Q: What does PET-OMat-S+D3(BJ) (machine-learned potential) give for In4GaP3Sb2 [Cm]?
A: The lowest optical phonon frequency at Γ (imaginary shown as negative) is 30.98 1/cm.

Q: What does GGA-PBEsol give for an isolated sheet of Bi2Sb2SeS3Te2?
A: The lowest optical phonon frequency at Γ (imaginary shown as negative) is 30.33 1/cm.

Q: What does PET-OMAD-S (machine-learned potential) give for an isolated sheet of HgSiCSe (biaxially strained in plane by +6%)?
A: The lowest optical phonon frequency at Γ (imaginary shown as negative) is 55.63 1/cm.

Q: What does GGA-PBE give for R8 Si [R-3] (pressurized to 2.5 GPa)?
A: The lowest optical phonon frequency at Γ (imaginary shown as negative) is 123.4 1/cm.

Task: estimate the PET-OMat-S (machine-learned potential) result for Nb2CN [P-3m1] (-1% (0001) biaxial strain).
Answer: lowest optical phonon frequency at Γ (imaginary shown as negative) 170.4 1/cm

Task: estimate the PBE+D3(BJ) result for LiBaBi [P-62m].
Answer: lowest optical phonon frequency at Γ (imaginary shown as negative) 46.99 1/cm

Task: estimate the SevenNet-0 (machine-learned potential) result for ZnRuPBi [R3m].
Answer: lowest optical phonon frequency at Γ (imaginary shown as negative) 36.77 1/cm

Q: What does GGA-PBEsol give for an isolated sheet of ordered W0.5Mo0.5S2 (in-plane uniaxial ε = +3%, ⊥ shortest lattice translation)?
A: The lowest optical phonon frequency at Γ (imaginary shown as negative) is 138.0 1/cm.

Task: estimate the GFN1-xTB (tight binding) result for Co3PdSi4 [R3].
Answer: lowest optical phonon frequency at Γ (imaginary shown as negative) 121.3 1/cm

Task: estimate the PET-OMat-S (machine-learned potential) result for ordered Sn0.5Ge0.5Te [P4/mmm].
Answer: lowest optical phonon frequency at Γ (imaginary shown as negative) -102.6 1/cm

Task: estimate the SevenNet-0 (machine-learned potential) result for SnGe2S3 [I4/mmm].
Answer: lowest optical phonon frequency at Γ (imaginary shown as negative) -149.4 1/cm

Task: estimate the MACE-MPA-0 (machine-learned potential) result for Cd5MgS3Se3 [P3m1].
Answer: lowest optical phonon frequency at Γ (imaginary shown as negative) 22.25 1/cm

Q: What does MACE-MPA-0 (machine-learned potential) give for cubic Rb2S (-3% (001) biaxial strain)?
A: The lowest optical phonon frequency at Γ (imaginary shown as negative) is 74.73 1/cm.

Q: What does GGA-PBE give for γ-AgI (-3% (001) biaxial strain)?
A: The lowest optical phonon frequency at Γ (imaginary shown as negative) is 90.17 1/cm.

Task: estimate the Stillinger-Weber (force field) result for ordered ZnS0.8Se0.2 [R3m].
Answer: lowest optical phonon frequency at Γ (imaginary shown as negative) 46.78 1/cm

Q: What does GGA-PBEsol give for AgInTe2 [R-3m]?
A: The lowest optical phonon frequency at Γ (imaginary shown as negative) is 56.04 1/cm.